Computed values

[r2SCAN] amorphous Ga-Zn-O with Ga:Zn = 1:2, Zn atom (bonded to 4 O; 3.45 Å from the defect) at interstitial H (charge +1; as a hydroxyl; nearest metals Ga at 2.5 Å, Zn at 2.6 Å, Zn at 2.7 Å, Ga at 2.8 Å and Zn at 3.0 Å) (remark: not checked against measurements; a learned potential made the glass; includes a lasting rearrangement of the glass; without the cell's charged background, about 0.2 eV higher per unit of positive charge; with the core hole its sign may differ): initial-state zinc 1s core-electron binding energy minus its mean value in the film without defects = 0.00 eV, ΔEB(Zn 1s, initial state) with respect to the same site in the defect-free cell = 0.03 eV
[r2SCAN] amorphous In-Zn-O with In:Zn = 1:3, Zn atom (bonded to 4 O; 2.99 Å from the defect) at two interstitial H from a split H2 (charge 0; as one H on metal and a hydroxyl; the metals nearest to either H are Zn at 1.6 Å, Zn at 2.3 Å, Zn at 2.4 Å, Zn at 2.4 Å and Zn at 2.6 Å) (remark: not checked against measurements; a learned potential made the glass; with the core hole its sign may differ): initial-state zinc 1s core-electron binding energy minus its mean value in the film without defects = -0.14 eV, ΔEB(Zn 1s, initial state) with respect to the same site in the defect-free cell = -0.01 eV
[r2SCAN] amorphous Ga-Zn-O with Ga:Zn = 1:5, Zn atom (bonded to 4 O; 3.47 Å from the defect) at an O vacancy holding one H (charge +1; as H on metal; the missing O was bonded to 1 Ga and 2 Zn; nearest metals Ga at 1.7 Å, Zn at 1.9 Å, Zn at 2.1 Å, Ga at 3.2 Å and Zn at 3.2 Å) (remark: not checked against measurements; a learned potential made the glass; without the cell's charged background, about 0.2 eV higher per unit of positive charge; with the core hole its sign may differ): initial-state zinc 1s core-electron binding energy minus its mean value in the film without defects = 0.09 eV, ΔEB(Zn 1s, initial state) with respect to the same site in the defect-free cell = 0.00 eV
[r2SCAN] amorphous In-Zn-O with In:Zn = 1:5, Zn atom (bonded to 3 O; to 4 O without the defect; 2.43 Å from the defect) at interstitial H (charge -1; as a hydroxyl; nearest metals Zn at 2.4 Å, Zn at 2.4 Å, Zn at 2.4 Å, Zn at 2.6 Å and Zn at 2.7 Å) (remark: not checked against measurements; a learned potential made the glass; metals trap two of the electrons, and in HSE06 such forms are almost never as stable as charge +1; includes a lasting rearrangement of the glass; without the cell's charged background, about 0.2 eV higher per unit of positive charge; with the core hole its sign may differ): initial-state zinc 1s core-electron binding energy minus its mean value in the film without defects = 1.06 eV, ΔEB(Zn 1s, initial state) with respect to the same site in the defect-free cell = 0.79 eV